{"compound": "(110)-oriented silicon in which every top surface atom carries one H atom", "system": "etch step (*Si)(*SiH)2SiH + H2O(g) + H2O(g) → (*Si)(*SiH)SiH(OH) + *SiH2 + H2O(g) (H2O breaking the Si-Si chain bond, with a second H2O as the proton's relay), cell area 1.25 nm²", "method": "r2SCAN+rVV10", "Si-O distance at the transition state (a bond that the reaction forms) [Å]": 1.75, "O-H distance at the transition state (a bond that the reaction forms) [Å]": 1.13, "Si-H distance at the transition state (a bond that the reaction forms) [Å]": 2.09, "O-H distance at the transition state (a bond that the reaction breaks, shorter of two) [Å]": 1.07, "O-H distance at the transition state (a bond that the reaction breaks, longer of two) [Å]": 1.32, "scissile Si–Si bond length in the transition-state geometry [angstrom]": 3.22}
{"compound": "4H-SiC(0001) surface with each topmost Si atom terminated by one H atom", "system": "etch step (*C)3SiH + H2O(g) → (*C)3Si(OH) + H2(g) (H2O replacing H), cell area 0.98 nm²", "method": "r2SCAN+rVV10", "remark": "on the hexagonally stacked one of this polytype's two terraces", "Si-O distance at the transition state (a bond that the reaction forms) [Å]": 1.87, "H-H distance at the transition state (a bond that the reaction forms) [Å]": 1.18, "scissile O–H bond length in the transition structure [angstrom]": 1.09, "scissile Si–H bond length in the transition structure [angstrom]": 1.80, "lower limit of the transition-state imaginary vibrational frequency [cm^-1]": 1007}
{"compound": "hydroxylated α-cristobalite SiO2(101) (4.9 OH/nm², single silanols)", "system": "etch step (*O)3Si(CH3) + H2O(g) → (*O)3Si(OH) + CH4(g) (H2O replacing CH3), cell area 1.63 nm²", "method": "r2SCAN+rVV10", "Si-O distance at the transition state (a bond that the reaction forms) [Å]": 1.84, "C-H distance at the transition state (a bond that the reaction forms) [Å]": 1.44, "scissile O–H bond length in the transition structure [angstrom]": 1.15, "scissile Si–C bond length in the transition structure [angstrom]": 2.16, "lower limit of the transition-state imaginary vibrational frequency [cm^-1]": 1200}
{"compound": "a-Si3N4 (NH2 areal density = 4.3 nm⁻², NH areal density = 4.3 nm⁻²)", "system": "etch step (*N)2(*NH)Si(NH2) + H2O(g) → (*N)(*NH)Si(NH2)(OH) + *NH (H2O breaking the Si-N back bond (to *N)), Si site with initial Si-N bond lengths of 1.71, 1.71, 1.81 and 1.85 Å, cleavage of the 1.85 Å bond, 1.16 nm² surface cell", "method": "r2SCAN+rVV10", "remark": "one patch of a glass that a learned potential made; one site of one small amorphous model; the surface is metastable, as it has a lower form", "Si-O distance at the transition state (a bond that the reaction forms) [Å]": 2.10, "N-H distance at the transition state (a bond that the reaction forms) [Å]": 2.39, "scissile O–H bond length in the transition structure [angstrom]": 0.97, "scissile Si–N bond length in the transition structure [angstrom]": 2.08}
{"compound": "bare monoclinic HfO2(-111)", "system": "reaction SiMe3(NMe2) → SiMe3* + NMe2* (dissociative adsorption), 1.31 nm² supercell", "method": "r2SCAN+rVV10", "transition-state interatomic distance of the Si–O bond made in the reaction [angstrom]": 1.77, "transition-state interatomic distance of the N–Hf bond made in the reaction [angstrom]": 2.24, "d(Si–N) at the TS (bond cleaved) [angstrom]": 2.12, "lower limit of the transition-state imaginary frequency [cm^-1]": 53}